[transition-state theory on PBEsol] single Bi adatom at a densely packed step edge of V(110) (remark: the same calculation in r2SCAN+rVV10 missed its lab check on barriers; the adatom is metastable, as it's lower once it enters or rearranges the surface; only a scale, as the barrier is under 3 kT): terrace diffusion hop rate per path at 100 °C = 7.4e+10 s⁻¹, terrace diffusion hop rate per path at 250 °C = 1.5e+11 s⁻¹, terrace diffusion hop rate per path at 400 °C = 2.3e+11 s⁻¹
[transition-state theory on PBEsol with r2SCAN+rVV10's prefactor] single In adatom at a densely packed step edge of Ag(100) (remark: the same calculation in r2SCAN+rVV10 missed its lab check on barriers): terrace diffusion hop rate per path at 25 °C = 1.2e+06 s⁻¹, terrace diffusion hop rate per path at 100 °C = 2.2e+07 s⁻¹, terrace diffusion hop rate per path at 250 °C = 6.1e+08 s⁻¹, terrace diffusion hop rate per path at 400 °C = 3.8e+09 s⁻¹
[transition-state theory on RPBE with PBEsol's prefactor] adsorbed Mg monomer at a type-B step (triangular microfacet) on Hf(0001) (remark: the same calculation in r2SCAN+rVV10 missed its lab check on barriers; only a scale, as the barrier is under 3 kT): terrace diffusion hop rate per path at 250 °C = 2e+11 s⁻¹, terrace diffusion hop rate per path at 400 °C = 3.7e+11 s⁻¹
[transition-state theory on RPBE with r2SCAN+rVV10's prefactor] one Al adatom at the A step of Re(0001), the step with a square microfacet (remark: the same calculation in r2SCAN+rVV10 missed its lab check on barriers): terrace diffusion hop rate per path at 25 °C = 2.9e+10 s⁻¹, terrace diffusion hop rate per path at 100 °C = 7.4e+10 s⁻¹